Calculated properties

## undercoordinated Si atom with a dangling bond and bonds to one O and two Si near the dielectric-semiconductor interface in model 2 of the HfO2/SiO2/Si(001) stack, 0.5 Å into the Si from interface 1, the upper (001) face of Si against SiO2, total charge 0, reaction: Si• + HF → Si-F + H
r²SCAN results
remark: one path at one site in one model; the released atom ends up bonded, not free; the reactants have a lower arrangement; only H's modes are counted, with one too many at the saddle; not checked against measurements
zero-point correction to the forward barrier (with hydrogen): -0.117 eV
zero-point correction to the forward barrier (with deuterium): -0.083 eV
zero-point correction to the reverse barrier (with hydrogen): -0.044 eV
zero-point correction to the reverse barrier (with deuterium): -0.031 eV
zero-point correction to the reaction energy (with hydrogen): -0.073 eV
zero-point correction to the reaction energy (with deuterium): -0.052 eV

## m-HfO2 (P21/c) with 1.56% N and 1.56% H on the anion sublattice, stress-free, Hf32O62NH cell
PBEsol results
remark: not checked against measurements
shortest edge of the pseudocubic cell: 5.101 Å
middle edge of the pseudocubic cell: 5.171 Å
longest edge of the pseudocubic cell: 5.275 Å

## vitreous TiSi2O6, one Xe atom, at one cell's lowest site, centred 3.24 Å from the nearest atom of the undisturbed glass, closest contact Xe to O 3.39 Å
PBE0-D3(BJ) on r2SCAN+rVV10 geometries results
remark: not checked against measurements; a learned potential made the glass; bonds of the glass change
solution energy (from the free gas, negative if bound): -0.23 eV

## baddeleyite (ZrO2), technetium-on-zirconium substitution (Tc_Zr), charge -3, spin 1, about C1 symmetry, nucleus: Zr with 7 O at 2.05 to 2.29 Å, 3.19 Å from the atom with the most spin
r2SCAN on HSE06 geometries results
remark: hardly checked against measurements for such a metal; this charge is never the stable one; the ground state is unsure; the isotropic part is numerically unsure by about 3 MHz; the isotropic part lacks core polarization; in a test radical the isotropic part was over 25% off the all-electron value
isotropic ⁹¹Zr hyperfine coupling a: -5.69 MHz

## rock-salt TaC in Fm-3m, cubic, copper-on-tantalum substitution (Cu_Ta)
RPBE results
remark: not checked against measurements
relaxation volume: -0.2 Å³
slope of the formation energy with tensile biaxial strain in the (001) plane: 8 meV/%
slope of the formation energy with tensile strain under uniaxial stress along [100]: 3 meV/%

## bare diamond(100), with symmetric dimers (2×1), etch step XeF2(g) → F (on 1 C) + XeF (on 1 C) (XeF2 breaking its Xe-F bond), 1.01 nm² cell
r2SCAN+rVV10 results
remark: r2SCAN+rVV10's magnetism here may be an artefact
zero-point correction to the activation barrier (from the adsorbed state): -0.03 eV
zero-point correction to the transition-state energy (relative to the separated reactants): -0.01 eV
zero-point correction to the adsorption energy before reaction: 0.02 eV
zero-point correction to the reaction energy (from the separated reactants to the product): 0.07 eV

## Ge(100)-2×1 surface saturated with H–Ge–Ge–OH dimers, all oriented the same way within a row, F atom (in F5W; bonded to W; accepting an H bond from O; one of 4 alike) of the adsorbed product of the step O-H* + WF6 → O-WF5* + HF, coverage 0.78 per nm²
HSE06 ΔSCF on r2SCAN+rVV10 geometries results
remark: not checked against measurements; the product may have lower forms; less sure, as electrons probably drifted into a level that the hole pulls down
core-level F 1s binding-energy shift (relative to F bonded to W in gaseous WF6): -3.11 eV

## reaction Al(iPr-amd)Cl* → AlCl* + iPr-amd* on Al-terminated Ni2Al3(10-11), iPr-amd: N,N'-diisopropylacetamidinate
rev-vdW-DF2 results
remark: this method puts whole depositions too far uphill
reaction energy (each species adsorbed separately): -0.08 eV

## gaseous AsOCl2, name: dichlorooxoarsenic
binary-encounter-Bethe (BEB) theory on G0W0 levels//ωB97X-D3(BJ) results
remark: this method missed its lab check
peak total electron-impact ionization cross section: 11.4 Å²

## bare bixbyite In2O3(111), C atom (bonded to H, N and C; one of 2 alike) of intact adsorbed pyridine, coverage 0.56 per nm²
PBEsol ΔSCF on r2SCAN+rVV10 geometries results
remark: less sure, as electrons probably drifted into a level that the hole pulls down
core-level C 1s binding energy (from the vacuum level of the adsorbate-free surface, calibrated to one measured line): 291.37 eV

## Co occupying Ru sites at a symmetric tilt boundary in CsCl-type RuAl (Σ = 5, boundary plane (210), tilt axis [001]), 2.51 solute atoms per nm²
PBEsol results
magnetic moment of the Co solute: 1.49 μB

## otherwise bare InAs(110), reaction Ga(C2H5)2* → GaC2H5* + H* + C2H4(g) (β-hydride elimination; the group's β H atom goes to a surface In atom that is bonded to its site) at two bonded surface atoms (In-H and As-Ga(C2H5)2), 1.57 nm² cell
rev-vdW-DF2//r2SCAN+rVV10 results
remark: not checked against measurements
activation barrier: 1.65 eV
reverse barrier (from the adsorbed products): 0.68 eV

## Si(111) with an overlayer of SiO2, Si atom (bonded to 4 O at 1.60 to 1.63 Å; 3.7 Å from the defect's centre; 1.7 Å into the amorphous SiO2 from the interface) at interstitial H (charge 0; spin moment 1 μB; 2.0 Å into the amorphous SiO2 from the interface) in a stack
HSE06 results
remark: one small model of the interface; a bond of the stack has broken
intrinsic-atomic-orbital (IAO) charge of Si (ground state): 1.82 e

## gas-phase ligand exchange Mo((CH3)3CN)2(N(CH3)2)2 + SiH2Cl2 → MoH((CH3)3CN)2(N(CH3)2) + SiHCl2N(CH3)2
PBE0-D3(BJ)//ωB97X-D3(BJ) results
remark: not checked against measurements
reaction enthalpy at 298 K: -17.7 kJ/mol

## wurtzite ZnO in P63mc, Tc on Zn's site, charge +3, spin 1, about C3v symmetry
HSE06 results
net spin on all the O atoms: 0.41 electrons
net spin on all the Tc atoms: 1.53 electrons
net spin on all the Zn atoms: 0.05 electrons

## a-In–Ga–Zn–O with cation ratio In:Ga:Zn = 1:1:4, O atom (bonded to 3 Zn; 3.73 Å from the defect) at an O vacancy with one H 2.9 Å away (charge -1; as H on metal; the missing O was bonded to 4 Zn; the metals nearest to the vacant site are Zn at 1.1 Å, Zn at 1.6 Å, Zn at 2.2 Å, Zn at 3.2 Å and Zn at 3.3 Å)
r²SCAN results
remark: not checked against measurements; a learned potential made the glass; metals trap two of the electrons, and in HSE06 such forms are almost never as stable as charge +1; includes a lasting rearrangement of the glass; without the cell's charged background, about 0.2 eV higher per unit of positive charge; with the core hole its sign may differ
initial-state O 1s binding-energy shift (relative to its element's mean in the defect-free film): -0.25 eV
initial-state O 1s binding-energy shift (relative to the same atom without the defect): 0.02 eV